Calculated properties

Compound & Space group & Case & Method & Remark & Adsorption energy of CO by HSE06 [eV] \\
\hline
AgCuTh$_{2}$N$_{2}$Se$_{2}$(010) surface & No. 49 & slab: large & the study of adsorption in HSE06 (starting from r²SCAN's structures) & - & -0.28 \\
Li$_{2}$IrO$_{3}$ (lithium iridate) & No. 15 & (101) surface & the study of adsorption in HSE06 (starting from r²SCAN's structures) & - & -2.08 \\
PdGaOsAsTe$_{2}$(100) surface & No. 14 & slab: large & the study of adsorption in HSE06 (starting from r²SCAN's structures) & - & -0.67 \\
β-Ga2Se3 & Cc & (010) surface, slab: large & the study of adsorption in HSE06 (starting from r²SCAN+rVV10's structures) & - & -0.31 \\
BaYScTe$_{4}$(100) surface & No. 62 & - & the study of adsorption in HSE06 (starting from r²SCAN's structures) & - & -0.55 \\
Ag3CuAl4Si4S16 & P-4 & (110) surface, slab: large & the study of adsorption in HSE06 (starting from r²SCAN's structures) & on one of two sides that nearly tie & -0.59 \\
Y$_{4}$Pt$_{9}$Al$_{27}$(001) surface & No. 12 & - & the study of adsorption in HSE06 (starting from r²SCAN's structures) & - & -0.87 \\
AgBi$_{2}$CuCl$_{8}$(010) surface & No. 13 & slab: large & the study of adsorption in HSE06 (starting from r²SCAN's structures) & - & -0.26 \\